Simulation summary

DFT-HSE06 gives CuFe₃O₆ in Ia3̄, #206 a magnetic moment of 0.00 μ_B/atom. DFT-r2SCAN predicts that Co3NiAlSi3 in P21 has a magnetic moment of 0.00 μ_B/atom. r2SCAN+rVV10 gives MnCu₄C₂S₂ in P1, #1 a mass density of 5.11 g cm⁻³, a signed distance to the hull of all other phases (positive above) of 64 meV per atom, a cohesive energy per atom of 4.87 eV atom⁻¹ and a total DOS at the Fermi energy of 0.26 per eV per atom. DFT-r2SCAN gives TiIrCu₂ in Pnma, #62 a mass density of 11.52 g cm⁻³, a cohesive energy per atom of 5.29 eV atom⁻¹ and a total DOS at the Fermi energy of 0.495 per eV per atom.